Calculated properties

K2NiF4-type Sr₂TiO₄, sheared by +1.2% between the [110] and [001] axes
functional: DD-r²SCANH
calculated minimum vertical band gap: 4.465 eV

PdNb₂Te₆ [C2/m]
functional: r²SCAN+rVV10
average of the 3 shortest interatomic distances from the Te site: 2.796 angstrom